Simulation summary

compound & space group & case & theory & remark & result \\
\hline
stannite-type Cu$_{2}$HgS$_{4}$Sn & - & $\mathrm{As_{Hg}}$, 1 of 4 replaced & DFT-LDA & doubtful & total spin moment per cell 0.001 μB; maximum atom-resolved spin moment 0.000 μB \\
orthorhombic perovskite cadmium metastannate & - & $\mathrm{Au_{Cd}}$, 1 of 8 replaced & DFT (PBEsol) & - & total spin moment per cell 0.926 μB; maximum atom-resolved spin moment 0.419 μB \\
rhombohedral Bi$_{2}$GeTe$_{4}$ & R-3m & $\mathrm{Si_{Te}}$ (3-fold site), x_Si = 6.25% & optB86b-vdW & - & total spin moment per cell 0.010 μB; maximum atom-resolved spin moment 0.001 μB \\
In2GaAl3As6 & P31m & neutral Al-on-As antisite (next to 1 Al, 1 Ga and 2 In), 36-atom cell & r2SCAN+rVV10 & doubtful & total spin moment per cell 0.250 μB; maximum atom-resolved spin moment 0.033 μB \\
huntite-type ErAl$_{3}$B$_{4}$O$_{12}$ & - & neutral B vacancy (site 1 of 2), 40-atom cell & r2SCAN meta-GGA & - & total spin moment per cell 9 μB; maximum atom-resolved spin moment 2.965 μB \\
CN5H4Cl & Cc & Te substituting for Cl, 1 in 4 & rMS-RPBEl & - & total spin moment per cell 1 μB; maximum atom-resolved spin moment 0.265 μB \\
c-trihafnium tetranitride & - & $\mathrm{Pd_{Hf}}$, x_Pd = 4.17% & DFT (PBEsol) & doubtful: the moment doesn't fit the electron count, so bands are partly filled on this k-mesh & total spin moment per cell 0.718 μB; maximum atom-resolved spin moment 0.248 μB \\
monoclinic CrO$_{5}$P & Cc & vanadium substituting for Cr, 1 of 4 replaced & r2SCAN meta-GGA & - & total spin moment per cell 3 μB; maximum atom-resolved spin moment 0.886 μB \\
CsNaPH & P3m1 & Mg substituting for Na, 1 in 9 & r2SCAN meta-GGA & - & total spin moment per cell 1 μB \\
reidite (zirconium(IV) silicate) & I4$_{1}$/a & $\mathrm{As_{O}}$, 1 of 16 replaced & AM05 & - & total spin moment per cell 1 μB; maximum atom-resolved spin moment 0.305 μB \\
monoclinic ordered Mg$_{0.5}$Zn$_{0.5}$S$_{0.5}$Se$_{0.5}$ & Cm & $\mathrm{Cu_{Zn}}$ (next to 1 S and 3 Se), 1 of 8 replaced & AM05 & doubtful: the moment doesn't fit the electron count, so bands are partly filled on this k-mesh & total spin moment per cell 0.625 μB; maximum atom-resolved spin moment 0.202 μB \\
Sc2FeS4 & I41/amd & neutral Cu interstitial, 28-atom cell & HSEsol & - & total spin moment per cell 15 μB; maximum atom-resolved spin moment 3.443 μB \\